At the r2SCAN on HSE06 geometries level, a nearest-neighbor F$_{\mathrm{i}}$–Al$_{\mathrm{Ga}}$ pair in InGaZnO$_4$ [P2/m] (Ga and Zn ordered in rows, charge +2, spin 3/2, about C1 symmetry, nucleus: In with 6 O at 2.13 to 2.27 Å, 3.31 Å from the atom with the most spin) (remark: the sign means little, as η is near 1) shows an e²Qq/h of ¹¹⁵In of -140 MHz.